{"compound": "NiSeO4", "space_group": "Cmcm", "system": "neutral Ni vacancy, Ni-rich", "method": "r2SCAN+U", "formation energy E_f [eV]": 6.10}
{"compound": "Sc5Cd4", "space_group": "P63/mcm", "method": "r2SCAN meta-GGA", "D_calc [g/cm^3]": 5.53, "decomposition energy (negative if stable) [meV/atom]": 64, "cohesive energy [eV atom⁻¹]": 2.94, "DOS at the Fermi level [per eV per atom]": 1.09}
{"compound": "Cd3ZnSe4", "space_group": "P-43m", "method": "HSE06 hybrid DFT", "calculated minimum vertical gap between the valence and conduction bands [eV]": 1.63, "calculated E_g^SOC [eV]": 1.49, "D_calc [g/cm^3]": 5.43, "decomposition energy (negative if stable) [meV/atom]": 9}
{"compound": "Hf2ZnN", "space_group": "Cmcm", "system": "(150) face", "method": "r2SCAN meta-GGA", "electron work function [eV]": 3.56}